First-principles data

Sr3Ag2I8 (C2/m) was studied in r2SCAN+rVV10, where its nearest neighbours (Ag–I) equals 2.78 Å and its nearest neighbours (Sr–I) equals 3.26 Å. Within r2SCAN+rVV10, nickel selenide (NiSe4) (P21/c) is found to have a nearest neighbours (Se–Se) of 2.32 Å and a nearest neighbours (Ni–Se) of 2.38 Å. Zr2Nb2Pd (I4/mmm) was studied in DFT-r2SCAN, where its nearest neighbours (Nb–Nb) equals 2.82 Å and its nearest neighbours (Zr–Pd) equals 2.91 Å. Ni2Sb3As (Pm) was studied in DFT-r2SCAN, where its nearest neighbours (Ni–As) equals 2.40 Å and its nearest neighbours (Ni–Sb) equals 2.50 Å. TmPaN2Se (I4mm) was studied in DFT-r2SCAN, where its nearest neighbours (Pa–N) equals 2.17 Å, its nearest neighbours (Tm–N) equals 2.25 Å and its nearest neighbours (Tm–Se) equals 3.34 Å. rubidium copper silver hydride (Rb2CuAgH4) (Fddd) was studied in DFT-r2SCAN, where its nearest neighbours (Cu–H) equals 1.69 Å, its nearest neighbours (Ag–H) equals 1.94 Å and its nearest neighbours (Rb–H) equals 3.10 Å. Within r2SCAN+rVV10, potassium thallium gallium chloride (K2TlGaCl4) (P2/m) is found to have a nearest neighbours (K–Cl) of 3.06 Å, a nearest neighbours (Ga–Cl) of 3.08 Å and a nearest neighbours (Tl–Cl) of 3.16 Å. rubidium silver gold iodide (Rb2AgAu3I8) (C2/c) was studied in r2SCAN+rVV10, where its nearest neighbours (Au–I) equals 2.59 Å, its nearest neighbours (Ag–I) equals 2.85 Å and its nearest neighbours (Rb–I) equals 3.69 Å. NaMn(SCN)3·3H2O (P-3) was studied in r2SCAN+rVV10, where its nearest neighbours (O–H) equals 0.97 Å, its nearest neighbours (C–N) equals 1.18 Å, its nearest neighbours (C–S) equals 1.63 Å, its nearest neighbours (Mn–N) equals 2.10 Å and its nearest neighbours (Na–O) equals 2.34 Å. SrCaSn4 (F-43m) was studied in DFT-r2SCAN, where its nearest neighbours (Sn–Sn) equals 3.12 Å, its nearest neighbours (Sr–Sn) equals 3.69 Å and its nearest neighbours (Ca–Sn) equals 3.70 Å. Ca2SiO4 (C2) was studied in DFT-r2SCAN, where its nearest neighbours (Si–O) equals 1.60 Å and its nearest neighbours (Ca–O) equals 2.18 Å. tribarium phosphate (P21/c) was studied in DFT-r2SCAN, where its nearest neighbours (P–O) equals 1.54 Å and its nearest neighbours (Ba–O) equals 2.57 Å. Within DFT-r2SCAN, Ta5Ru6Ga intermetallic (Immm) is found to have a nearest neighbours (Ru–Ga) of 2.63 Å and a nearest neighbours (Ta–Ru) of 2.64 Å. ScMnRu intermetallic (Imma) was studied in DFT-r2SCAN, where its nearest neighbours (Mn–Mn) equals 2.50 Å, its nearest neighbours (Mn–Ru) equals 2.59 Å and its nearest neighbours (Sc–Ru) equals 2.98 Å. strontium zinc aluminum germanide (Sr3ZnAl3Ge2) (P-62m) was studied in DFT-r2SCAN, where its nearest neighbours (Al–Ge) equals 2.87 Å, its nearest neighbours (Zn–Al) equals 2.87 Å and its nearest neighbours (Sr–Zn) equals 3.07 Å. Within DFT-r2SCAN, Pd4Cu3Zn intermetallic (I4/mmm) is found to have a nearest neighbours (Pd–Cu) of 2.58 Å and a nearest neighbours (Pd–Zn) of 2.59 Å.